[rev-vdW-DF2] NbTa2Si6 (C222), same cell size and shape as NbV2Si6: D(E) averaged from about 0.2 eV below to about 0.2 eV above EF = 0.355 states/eV per atom
[PBEsol+D3(BJ)] Sn2SSe2Te (P3m1): D(E) averaged from about 0.2 eV below to about 0.2 eV above EF = 0.218 states/eV per atom
[DFT-PBEsol] Ni3Sb (R-3m): D(E) averaged from about 0.2 eV below to about 0.2 eV above EF = 1.524 states/eV per atom, mean Fermi speed = 1.768 10⁵ m/s, spin polarization near EF = -57.99 %, maximum local spin moment = 0.543 Bohr magnetons
[DFT-PBE] Ta4Ge3 (C2/m): D(E) averaged from about 0.2 eV below to about 0.2 eV above EF = 0.650 states/eV per atom
[DFT (LDA)] La2FeAlO6 (P4/mmm): D(E) averaged from about 0.2 eV below to about 0.2 eV above EF = 0.363 states/eV per atom, spin polarization near EF = -39.13 %, maximum local spin moment = 2.865 Bohr magnetons
[DFT-PBEsol] SnSb2Se2Te2 (R-3m), +1.6% biaxial strain in the (0001) plane: D(E) averaged from about 0.2 eV below to about 0.2 eV above EF = 0.295 states/eV per atom, average in-plane stress (tensile positive) = 0.896 GPa
[DFT (r2SCAN)] RhPtAl2 (P4/mmm): D(E) averaged from about 0.2 eV below to about 0.2 eV above EF = 0.383 states/eV per atom, mean Fermi speed = 6.151 10⁵ m/s
[DFT-PBE] Li2CrCoP2 (P-4m2): D(E) averaged from about 0.2 eV below to about 0.2 eV above EF = 0.325 states/eV per atom, spin polarization near EF = -21.35 %, maximum local spin moment = 1.697 Bohr magnetons
[LAK] CaFe2PAs (I4mm), uniaxially strained by -3% along [100]: D(E) averaged from about 0.2 eV below to about 0.2 eV above EF = 0.464 states/eV per atom, E(ε) − E(0) = 10.36 meV per atom, uniaxial stress (+ tensile, − compressive) = -6.140 GPa
[DFT-PBE] TiCu (P-6m2): D(E) averaged from about 0.2 eV below to about 0.2 eV above EF = 0.986 states/eV per atom, mean Fermi speed = 3.053 10⁵ m/s
[DFT (r2SCAN)] BaSb2 (P2_1/m), -1.5% equibiaxial strain in (001): D(E) averaged from about 0.2 eV below to about 0.2 eV above EF = 0.080 states/eV per atom, E(ε) − E(0) = 3.045 meV per atom, average in-plane stress (tensile positive) = -0.901 GPa
[DFT-PBEsol] TaSTe (R3m): D(E) averaged from about 0.2 eV below to about 0.2 eV above EF = 0.967 states/eV per atom, mean Fermi speed = 2.217 10⁵ m/s
[DFT (r2SCAN)] TiSi (titanium monosilicide) (P6_3/mmc) (remark: doubtful): D(E) averaged from about 0.2 eV below to about 0.2 eV above EF = 0.345 states/eV per atom
[DFT-PBEsol] Ta3Se4S2, isolated sheet, same cell size and shape as Pt3Se4S2: D(E) averaged from about 0.2 eV below to about 0.2 eV above EF = 0.528 states/eV per atom
[DFT (LDA)] YFeCu (Imma): D(E) averaged from about 0.2 eV below to about 0.2 eV above EF = 1.076 states/eV per atom, spin polarization near EF = -44.65 %, maximum local spin moment = 1.451 Bohr magnetons
[DFT-PBEsol] Y2InGa5 (I4/mmm), on the lattice of Y2Al5In (remark: doubtful): D(E) averaged from about 0.2 eV below to about 0.2 eV above EF = 0.379 states/eV per atom